DFT results

crystal  case  functional  remark  result
Si(100)-(2×1) passivated with one H per dimer atom (two per dimer)  etch step (*Si)2(*SiH)SiF + H2O2(g) → (*Si)2SiF(OH) + *SiH(OH) (H2O2 breaking the Si-Si dimer bond), surface area of 1.18 nm² per cell  HSE06-D3(BJ)//r2SCAN+rVV10  not checked against measurements  ΔE_ads before reaction (negative if bound) -0.27 eV; best-site reaction energy, ΔEr, with the separated reactants as the zero of energy -5.42 eV
amorphous SiO2 with 4.1 OH per nm²  reaction O-H* + SiMe3(NEt2) → O-SiMe2(NEt2)* + CH4 (first ligand exchange), 1.45 nm² cell  rev-vdW-DF2//r2SCAN+rVV10  not checked against measurements; one patch of a glass that a learned potential made  adsorption energy of the reactant before it reacts (negative values mean binding) -0.99 eV; net reaction energy including product desorption, from separated reactants to separated products -1.67 eV; energy of the separated products relative to the separated reactants, at the best site found -2.04 eV; energy change from separated reactants to products still adsorbed on the surface -1.84 eV; energy of desorption of the gaseous product 0.17 eV